DFT results

* ScPd2Ni in P4/mmm, in the ferromagnetic phase: DFT-PBEsol cell volume per atom 14.4 Å³ per atom
* CoPt2Pd2 in I4/mmm: optPBE-vdW cell volume per atom 14.8 Å³ per atom